HSE06 predicts that the point defect V(Cu)[0] (site 3 of 3) in Ca2Cu4ZnGa3 (space group P-4m2) (30-atom cell) has a near-Fermi-level density of states (DOS, window half-width ≈ 0.4 eV) of 0.380 states/eV per atom.
PBEsol predicts that a RuIr2Co(100) slab (space group I4/mmm) (5.6 Å film) (remark: doubtful) has an E_surf of 3.38 J/m^2.